We ran HSE06 on In2Sn2O7 [Fd-3m] and found that its computed band gap is 2.04 eV.
We ran r²SCAN on Sm8RhPd7Sb16 [I-4m2] (remark: 4f levels left out) and found that its computed band gap is 0.00 eV.
When Y12Bi3NbO28 [C2/m] is calculated with r2SCANh, the computed band gap is 3.13 eV.
When Mg24Zn4Ni3SnO32 [I4/mmm] is calculated with r2SCANh, the computed band gap is 1.65 eV.